Calculated properties

When NiMg<sub>2</sub>O<sub>4</sub> in Cmmm is calculated with DFT-r2SCAN, the unit cell dimension a is 5.901 Å, the b lattice parameter is 8.222 Å, the c is 2.871 Å, the density is 4.085 g/cm3, the avg. NN distance r<sub>NN</sub> is 1.937 Å and the mean separation ⟨d⟩ between oxygen and its 4 closest neighbors is 2.000 Å.
We ran DFT-r2SCAN on gold substituting for nickel in AgNiTi in I4mm (on 1 of 9 sublattice sites) and found that its unit cell dimension a is 3.202 Å, its c is 8.643 Å, its average nearest-neighbor distance at the 9-coordinate dopant site is 2.734 Å and its volume change per atom is 2.007 %.
We ran DFT-PBEsol on sodium substituting for platinum in Pt<sub>2</sub>B in P6<sub>3</sub>/mmc (on 1 of 16 sublattice sites) and found that its unit cell dimension a is 2.916 Å, its c is 10.34 Å, its average nearest-neighbor distance at the 3-coordinate dopant site is 2.519 Å and its volume change per atom is 1.095 %.
When TiGeO4 in Pmc21 is calculated with DFT-PBEsol, the unit cell dimension a is 3.666 Å, the b lattice parameter is 8.571 Å and the c is 5.124 Å.
When manganese substituting for chromium in Pt<sub>5</sub>Cr in Amm2 (on 1 of 6 sublattice sites) is calculated with DFT-PBEsol, the unit cell dimension a is 4.538 Å, the b lattice parameter is 8.203 Å, the c is 4.736 Å, the average nearest-neighbor distance at the 12-coordinate dopant site is 2.755 Å and the volume change per atom is 0.130 %.
We ran DFT-r2SCAN on indium substituting for silicon in ZnSiO<sub>3</sub> in Pnma (25% In doping) and found that its unit cell dimension a is 5.032 Å, its b lattice parameter is 7.536 Å, its c is 4.895 Å, its average nearest-neighbor distance at the 6-coordinate dopant site is 2.149 Å and its volume change per atom is 12.15 %.
We ran DFT-r2SCAN on tin substituting for zirconium (8-fold site) in Zr<sub>3</sub>GeO<sub>8</sub> in I-42m (on 1 of 6 sublattice sites) and found that its unit cell dimension a is 5.016 Å, its c is 10.47 Å, its average nearest-neighbor distance at the 8-coordinate dopant site is 2.198 Å and its volume change per atom is -0.297 %.
When a 2D sheet of ReTe<sub>2</sub> is calculated with DFT-HSE06, the unit cell dimension a is 7.005 Å, the b lattice parameter is 7.142 Å and the vertical height h between the lowest and highest atoms is 4.114 Å.
When AgAu<sub>6</sub>V in P4/mmm is calculated with DFT-r2SCAN, the unit cell dimension a is 4.110 Å and the c is 8.185 Å.
When BiCaSe<sub>2</sub>Br in C2/m is calculated with DFT-r2SCAN, the unit cell dimension a is 13.94 Å, the b lattice parameter is 4.177 Å, the c is 10.56 Å, the density is 5.263 g/cm3, the avg. NN distance r<sub>NN</sub> is 2.810 Å and the β angle of the conventional unit cell is 91.93 °.
We ran DFT-r2SCAN on zirconium substituting for calcium in Ni<sub>3</sub>CaSi<sub>2</sub> in P6/mmm (on 1 of 6 sublattice sites) and found that its unit cell dimension a is 5.152 Å, its c is 3.561 Å, its average nearest-neighbor distance at the 18-coordinate dopant site is 3.021 Å and its volume change per atom is -1.098 %.
When Sn substituting for Pb in Pb2GeBr6 in P-31m (1 in 6) is calculated with r2SCAN+rVV10, the unit cell dimension a is 7.353 Å, the c is 6.370 Å, the average nearest-neighbor distance at the 6-coordinate dopant site is 2.992 Å and the volume change per atom is -0.427 %.
We ran DFT-HSE06 on CuCs<sub>5</sub>As<sub>2</sub> in R-3m and found that its unit cell dimension a is 6.258 Å and its c is 28.16 Å.
When cadmium substituting for germanium in chalcopyrite MgGeP<sub>2</sub> (on 1 of 8 sublattice sites) is calculated with DFT-r2SCAN, the unit cell dimension a is 5.724 Å, the c is 10.92 Å, the average nearest-neighbor distance at the 4-coordinate dopant site is 2.548 Å and the volume change per atom is 1.746 %.
When zirconium substituting for tellurium (6-fold site) in Te<sub>4</sub>O<sub>9</sub> in R-3 (on 1 of 8 sublattice sites) is calculated with r2SCAN+rVV10, the unit cell dimension a is 9.469 Å, the c is 14.12 Å, the average nearest-neighbor distance at the 6-coordinate dopant site is 2.083 Å and the volume change per atom is 0.593 %.
We ran DFT-r2SCAN on Ba3FeTa2O9 in P-3m1 and found that its unit cell dimension a is 5.775 Å and its c is 7.117 Å.
When AlIn<sub>4</sub>AgTe<sub>8</sub> in P-42m is calculated with DFT-r2SCAN, the unit cell dimension a is 6.282 Å and the c is 12.54 Å.
We ran DFT-r2SCAN on Nb<sub>2</sub>HfN<sub>3</sub> in P-6m2 and found that its unit cell dimension a is 3.016 Å and its c is 16.68 Å.
When cobalt substituting for nickel (12-fold site) in Ni<sub>12</sub>Ti in I4/mmm (on 1 of 24 sublattice sites) is calculated with DFT-r2SCAN, the unit cell dimension a is 7.980 Å, the c is 4.586 Å, the average nearest-neighbor distance at the 12-coordinate dopant site is 2.506 Å and the volume change per atom is 0.181 %.
We ran DFT-r2SCAN on CdZn2O3 in Pm and found that its unit cell dimension a is 5.787 Å, its b lattice parameter is 3.315 Å and its c is 8.215 Å.
When silver substituting for zinc in Sn<sub>2</sub>ZnBa in C2/c (on 1 of 8 sublattice sites) is calculated with DFT-r2SCAN, the unit cell dimension a is 5.009 Å, the b lattice parameter is 19.53 Å, the c is 4.769 Å, the average nearest-neighbor distance at the 5-coordinate dopant site is 2.819 Å and the volume change per atom is 0.125 %.
When tin substituting for aluminum in Al<sub>2</sub>Ag<sub>6</sub>La in P4/mmm (on 1 of 8 sublattice sites) is calculated with DFT-r2SCAN, the unit cell dimension a is 4.556 Å, the c is 8.642 Å, the average nearest-neighbor distance at the 5-coordinate dopant site is 2.734 Å and the volume change per atom is 1.051 %.
We ran DFT-r2SCAN on As substituting for S (next to 1 Th) in Cs2BaThS4 in P2/m (6.25% As) and found that its unit cell dimension a is 7.828 Å, its b lattice parameter is 4.379 Å, its c is 8.505 Å, its mean dopant–nearest-neighbour distance is 2.985 Å and its volume change per atom is 1.001 %.
When Se substituting for F in a sheet of UO2F2 (1 in 14) is calculated with DFT-PBEsol, the unit cell dimension a is 4.215 Å, the vertical height h between the lowest and highest atoms is 3.884 Å, the average nearest-neighbor distance at the 6-coordinate dopant site is 2.860 Å and the relative variation of the area per atom is 1.138 %.